According to r2SCAN, the Cu_i–N_O pair in sapphire (Al2O3) (in its lowest form at each charge) (remark: not checked against measurements) has a defect relaxation volume in charge state +1 at E_F = E_VBM of 12.1 Å^3 and a relaxation volume at charge +1, Fermi level at the bottom of the conduction band of 20.1 Å^3. At the LAK on r²SCAN geometries level, an O atom (bonded to 2 In and 2 Zn; 2.86 Å from the defect) at an O vacancy (charge +2; the missing O was bonded to 2 In and 1 Zn; nearest metals In at 2.3 Å, Zn at 2.3 Å, In at 2.7 Å, Zn at 2.8 Å and Zn at 2.9 Å) in non-crystalline In-Zn oxide of metal composition In:Zn = 1:3 (remark: such values missed their lab check; a learned potential made the glass; the sign means little, as η is near 1) shows a ¹⁷O quadrupole coupling constant (C_Q) of -2.31 MHz. According to PBEsol ΔSCF on HSE06 geometries, an O atom (bonded to 2 Si at 1.63 to 1.67 Å with an angle of 127°; 3.3 Å from the defect's centre; 0.9 Å into the amorphous SiO2 from the interface) at a Si dangling bond (backed by three Si, a centre of the Pb family) (charge 0; spin moment 1 μB; 0.9 Å into the Si from the interface) in a stack of SiO2/Si(110) stack (remark: atoms' shifts narrowly missed their lab check; one small model of the interface; the mean of any spin-split line) has an O 1s BE shift vs. the same atom without the defect of -0.02 eV. According to HSE06+rVV10 on r²SCAN+rVV10 geometries, one Ti atom on free-standing graphene with a six-atom hole (one ring) whose 6 rim atoms each carry one H (remark: the same calculation in r2SCAN+rVV10 missed its lab check) has an E_TS (through-sheet penetration, free atom = 0) of -0.35 eV and a transition-state energy for passing through the sheet, relative to an adatom on the pristine sheet of 0.99 eV. According to r²SCAN+rVV10, the reaction O-H* + Ru(tmm)(CO)3 → O-Ru(CO)3(tmm·H)* (Ru(tmm)(CO)3 = tricarbonyl(trimethylenemethane)ruthenium) at a full inhibitor layer of CF3COOH (bound by CF3COOH + OH* → C2O2F3* + H2O; 3.4 per nm²), less one molecule per cell, on non-crystalline SiO2 with 4.1 surface OH groups per square nanometer (1.45 nm² cell) (remark: not checked against measurements; from a constrained structure, not a true saddle; one patch of a glass that a learned potential made; the slab has a lower form) has a ΔE_TS (vs. separated reactants) of 0.64 eV, an E_TS − E_IS, with the adsorbed state as initial state (IS) of 1.29 eV and an inhibitor-induced shift in transition-state energy (inhibited minus uninhibited surface, each at its best site) of 0.47 eV. According to r²SCAN+rVV10, the ligand transfer F* + Ga(NMe2)3 → NMe2* + GaF(NMe2)2, which hands NMe2 to a top Hf atom (originally bonded to 5 F and 3 O) on fluorinated m-HfO2(-111) with 18.3 F/nm² (1.31 nm² cell) (remark: the starting site has a lower form; the surface is metastable, as it has a lower form) has a zero-point correction to the activation barrier from the adsorbed state of -0.04 eV, a zero-point energy correction to the transition-state energy, relative to the separated reactants of 0.04 eV, a ΔZPE_ads (before reaction) of 0.08 eV and a zero-point correction to ΔE_r, non-interacting reactants to non-interacting products of 0.01 eV. According to ωB97X-D3(BJ), gaseous CF3CH2CHF2⁻ (doublet, rearranged, anion of: 1,1,1,3,3-pentafluoropropane) (remark: the ion is at best metastable) has a minimum Hirshfeld charge on a single F atom of -0.36 e, a maximum F partial atomic charge (Hirshfeld) of -0.12 e, a minimum Hirshfeld spin population on any F atom of 0.00 and a highest Hirshfeld spin population among the fluorine atoms of 0.08. At the PBEsol on rescaled r²SCAN geometries level, a free-standing [10-10] nanowire (d = 1.15 nm) of Ru (P6_3/mmc, hexagonal) (36 atoms per repeat) (remark: functionals differ widely on its moments) shows a largest atomic moment, m_max of 0.37 μ_B, a minimum atomic magnetic moment m_min (negative when opposite to the largest moment) of 0.00 μ_B and a net magnetic moment per 36-atom cell (sum of atomic moments) of 2.50 μ_B. At the HSE06 on r²SCAN geometries level, an In atom (neighbours O at 2.12, 2.13, 2.13, 2.16 and 2.18 Å; nearest metal Zn at 3.13 Å; 4.85 Å from the defect) at an O vacancy (charge +1; the missing O was bonded to 3 In and 1 Zn; nearest metals Zn at 1.9 Å, In at 2.1 Å, In at 2.6 Å, In at 2.6 Å and In at 3.2 Å) in In-Ga-Zn oxide (amorphous, 2:1:3 metal atomic ratio) (remark: not checked against measurements; a learned potential made the glass; it may ionize in a larger cell; this method's Ga and In couplings were 30 to 70% too small in two measured radicals; the isotropic part lacks core polarization; this form is never the stable one in HSE06) shows an isotropic hyperfine interaction with the indium-115 nucleus of 68.3 MHz, a principal value of A(¹¹⁵In) with the smallest magnitude of 65.7 MHz, an intermediate-magnitude principal value of the ¹¹⁵In hyperfine tensor of 66.0 MHz and a ¹¹⁵In hyperfine coupling tensor principal component (largest in magnitude) of 73.4 MHz. According to HSE06-D3(BJ)//r²SCAN+rVV10, the etch step (*Si)3SiF + HCl(g) → (*Si)2SiClF + *SiH (HCl breaking the Si-Si back bond) on F-covered Si(111) with one adatom bound to each topmost Si (1.15 nm² cell) (remark: not checked against measurements) has an E_ads of the reactant (negative if bound) of -0.11 eV and a product energy relative to the separated reactants of -0.05 eV. At the PBEsol ΔSCF on r²SCAN+rVV10 geometries level, an F atom (bonded to 3 Co of the surface) of reacted MoF6 (split into F5Mo (on Co) and F (on Co)) on bare Co(0001) (coverage 1.19 per nm²) (remark: not checked against measurements; other products may be lower) shows a F 1s CLS vs. Mo-bonded F in gas-phase MoF6 (WF of the adsorbate-free surface added) of -4.27 eV. At the r2SCAN level, In2Mg5 (Ibam, orthorhombic) (r2SCAN structure, axes c < a < b) shows a (ρ₀λ)_a, constant mean free path of 16.1 ×10⁻¹⁶ Ω m², a b-axis ρ₀λ figure of merit in the constant-mean-free-path approximation of 14.4 ×10⁻¹⁶ Ω m², a ρλ along the c axis at constant λ of 17.0 ×10⁻¹⁶ Ω m² and a resistivity scaling figure of merit ρλ (constant-λ approximation, from orientation-averaged σ) of 15.8 ×10⁻¹⁶ Ω m².